Computed values

At the r²SCAN level, Bi3In4S10 (P-1) shows an electrons per atom (filled shells, S 3p) of 4.7 and a band centre from the valence band top (filled shells, S 3p) of -2.55 eV.
According to r2SCAN+rVV10, Rb$_2$U$_3$SnS$_8$ (No. 160) has an energy above hull of 83 meV/atom, a cohesive energy of 4.91 eV/atom, a density of 4.63 g/cm³ and a formation energy with spin-orbit coupling of -1.503 eV/atom.
At the r2SCAN+rVV10 level, Sr6As2PSe (P21/c) shows an electrons per atom (filled shells, As 4s) of 1.8, a band centre from the Fermi level (filled shells, As 4s) of -10.31 eV, an electrons per atom (filled shells, As 4p) of 4.9, a band centre from the Fermi level (filled shells, As 4p) of -2.19 eV, an electrons per atom (filled shells, P 3p) of 4.9 and a band centre from the Fermi level (filled shells, P 3p) of -2.34 eV.
At the r2SCAN+rVV10 level, C$_{22}$H$_{13}$F (No. 4) shows a mean Bader charge (C) of 0.00 e, a mean Bader charge (H) of 0.06 e and a mean Bader charge (F) of -0.70 e.